{"compound": "ordered Nb0.5Ta0.5SiC2", "space_group": "P3m1", "method": "GGA-PBEsol", "minimum optical phonon frequency ω_min at the Γ point (imaginary modes negative) [cm⁻¹]": 74.89}